Crystal & Space group & Functional & Remark & Energy of formation [eV/atom] \\
\hline
Au4VNb3 & I4/mmm & hybrid DFT (HSE06) & - & -0.1 \\
Zn5HgS3Se3 & P3m1 & DFT (LDA) & - & -0.7 \\
Cu2RuTi & P4/mmm & DFT (LDA) & - & -0.3 \\
In2PSb & C2/m & hybrid DFT (HSE06) & doubtful: it includes the strain energy of another functional's geometry & 0.0 \\
Y2Pt2Ni & Immm & hybrid DFT (HSE06) & - & -1.0 \\
GeBi2Se4 & R-3m & DFT (r2SCAN) & doubtful: it includes the strain energy of another functional's geometry & -0.3 \\
NiAuS2 & R-3m & hybrid DFT (HSE06) & - & -0.2 \\
Cd2Hg3Zn3Te8 & P3m1 & optPBE-vdW & - & -0.3 \\
IrPdZnGa & F-43m & r2SCAN+rVV10 & - & -0.5 \\
Ce3LiNa2S6 & C2/m & AM05 & doubtful: it includes the strain energy of another functional's geometry & -1.6 \\
Ru3Nb & Pmm2 & MACE-MPA-0 (machine-learned potential) & - & -0.1 \\
NaLiZnPbSe4 & Pc & r2SCAN+rVV10+SOC & - & -0.8 \\